Computed values

YSi3 (I4/mmm), W substituting for Y (17-fold site), 1 in 8 by MACE-MPA-0 (machine-learned potential) -> substitution energy E_sub 3.69 eV
As2 Cu2 U1 (P3̄m1), Au replacing Cu (AuCu), 1 in 12 by SevenNet-0 (machine-learned potential) -> substitution energy E_sub -0.01 eV
Fr1 H2 Na1 (P4/nmm), (100) surface plane, 13.5 Å film by DFT-r2SCAN -> VBM depth below vacuum 3.81 eV
Ga2 Pu1 (Fd3̄m) by DFT-PBEsol -> mass density 11.47 g cm⁻³, mean nearest-neighbor separation 2.853 Å, lattice parameter along the a axis 7.630 Å, average distance from Ga to its 6 nearest neighbors 2.698 Å; vs experiment: Ga2 Pu1 (AlB2 type, P6/mmm): density 9.77 g/cm³ (X-ray)
C1 Hf4 N2 (I4̄m2), B replacing N (BN) (site 1 of 2), 1 in 10 by rev-vdW-DF2 (remark: doubtful: it includes the strain energy of another functional's geometry) -> substitution energy E_sub 2.67 eV
B6 Ti5 (Cmmm), Hf replacing Ti (HfTi) (site 3 of 3), 1 in 20 by r2SCAN+SOC -> DOS within ~0.4 eV of EF 0.435 states/eV per atom
Ge2 Mn2 Y1 (I4/mmm) by PET-OMat-S (machine-learned potential) -> V/N 16.8 Å³ per atom
Cl3 Mo1 S1 (P1̄), P replacing S (PS), 1 in 8 by DFT (LDA) (remark: doubtful: the moment doesn't fit the electron count, so bands are partly filled on this k-mesh) -> net spin magnetization integrated over the cell 6.009 μ_B, largest atomic spin magnetic moment 0.901 μ_B
Mo1 Nb3 Ru2, film, in (010) orientation,, about 13 Å thick ({110} on the underlying cubic axes), with Ni for the outermost Ru by BLYP -> calculated band-gap energy 0.00 eV
Cr2Pd9Sb (P4/mmm), neutral Sb-on-Pd antisite (site 1 of 4), 24-atom cell by DFT-PBEsol (remark: doubtful) -> net spin magnetization integrated over the cell 12.19 μ_B
rock-salt neptunium mononitride, Hf replacing Np (HfNp), 1 in 16 by BEEF-vdW (remark: doubtful: it includes the strain energy of another functional's geometry) -> substitution energy E_sub -1.01 eV
B20 RuGe (P213) by DFT-HSE06 -> lattice parameter along the a axis 4.827 Å, mass density 10.26 g cm⁻³, mean nearest-neighbor separation 2.437 Å, average distance from Ge to its 13 nearest neighbors 2.783 Å; vs experiment: a = 4.846 Å (FeSi type, x-ray diffraction)
Cu1 Ir1 Sr1 Zn1 (R3m), (112̄0) surface plane, 10.7 Å film by DFT-HSE06 -> vacuum work function 3.34 eV
Ag2 Al2 Zn3 (C2/m), Ga replacing Al (GaAl), 1 in 8 by DFT-HSE06 -> DOS within ~0.4 eV of EF 0.266 states/eV per atom
MgZn3La4Sn4 (C2/m) by PET-OMat-S (machine-learned potential) -> isotropic shear modulus μ (Hill approximation) 29.44 GPa, E_Hill 74.56 GPa, Γ-point frequency of the computational cell's topmost phonon branch 237.0 cm-1, mixing enthalpy with respect to I4/mmm MgLaSn and I4/mmm ZnLaSn 4.49 meV/atom, ν (Hill average) 0.266, polycrystalline longitudinal elastic wave velocity vl 3.817 km s⁻¹
ordered Sc₄.₅Al₁.₅N (P3̄m1), Cd replacing Al (CdAl) (site 2 of 2), 1 in 6 by MS-B86bl -> DOS within ~0.4 eV of EF 0.738 states/eV per atom
Ag2 Bi1 K3 Na1 Sb1 (Pm) by DFT-PBEsol -> compression modulus 19 GPa
Co2 Cu2 In3 Sb3 (P3m1), (112̄0) surface plane, 6.2 Å film by DFT-r2SCAN (remark: doubtful: it includes the strain energy of another functional's geometry) -> surface energy γ 0.76 J/m²
Si2GeN4 (P21/m), (010) surface, 5.9 Å film by DFT-PBEsol -> VBM depth below vacuum 6.23 eV
Fe4 Ge2 Hf1 (P4₂/mnm), (100) surface plane, 6.9 Å film by DFT-r2SCAN -> surface energy γ 1.77 J/m²
Au1 Bi1 Ca1 (R3̄m), neutral antisite Au on the Bi sublattice (AuBi), 24-atom cell, from the pure elements by vdW-DF3-opt1 (remark: doubtful: it includes the strain energy of another functional's geometry) -> formation enthalpy 0.63 eV
Cu2InGaSe2Te2 (C2), (100) surface, 11.8 Å film by HISS+SOC -> VBM depth below vacuum 5.51 eV
Ca2RuIrSn4 (Amm2) by DFT-r2SCAN -> DOS within ~0.4 eV of EF 0.433 states/eV per atom
Fe1 Hf2 Ni6 (C2/m) by DFT-r2SCAN -> heat of formation -0.39 eV/atom